First-principles data

compound, symmetry, method, remark, ΔH_mix relative to Cs3SbTe3 (R3m) and Cs3BiTe3 (R3m) [meV/atom]
Cs6BiSbTe6, R3m, PBEsol+D3(BJ), doubtful: it includes the strain energy of another functional's geometry, 0.875